Calculated properties

| Compound | Symmetry | System | Theory | Remark | Surface energy σ [J/m^2] |
|---|---|---|---|---|---|
| lanthanum copper phosphide (LaCu3P2) | #12 | (100) surface plane, 13.2 Å film | HSE06 hybrid DFT | doubtful: it includes the strain energy of another functional's geometry | 1.50 |
| C14 Mg2Lu | P63/mmc | (10-10) surface, 15.4 Å film | DFT (PBEsol) | - | 0.98 |
| intermetallic Ti4Al3(0001) | #176 | 11.2 Å film | DFT (PBEsol) | - | 1.93 |
| intermetallic CaZnGa3(100) | #119 | 6.2 Å film | HSE12 | doubtful: it includes the strain energy of another functional's geometry | 0.98 |
| ZnVO3 | P-1 | (001) surface, 5.0 Å film | vdW-DF-C09 | doubtful: it includes the strain energy of another functional's geometry | 0.67 |
| intermetallic Sc4FeGa(010) | #15 | 11.5 Å film | DFT-LDA | doubtful: it includes the strain energy of another functional's geometry | 1.01 |
| magnesium platinum silicide (MgPt2Si2) | #12 | (010) surface plane, 13.7 Å film | r2SCAN+SOC | doubtful: it includes the strain energy of another functional's geometry | 2.10 |
| intermetallic BaSr4Ca(101) | #123 | 13.3 Å film | DFT (PBEsol) | - | 0.44 |